First-principles data

Compound, Space group, Method, Zero-frequency electronic refractive index, Electronic dielectric constant, n at 589 nm, Optical anisotropy Δn in the long-wavelength limit, Birefringence at a wavelength of 589 nm, Absorption threshold for vertical transitions at α = 1 μm⁻¹ [eV]
orthorhombic MnPa₆Cl₁₅, Fmm2, r2SCAN+U+rVV10 shifted to the HSE06 gap, 2.62, 6.88, 2.23, 0.683, 0.086, 0.91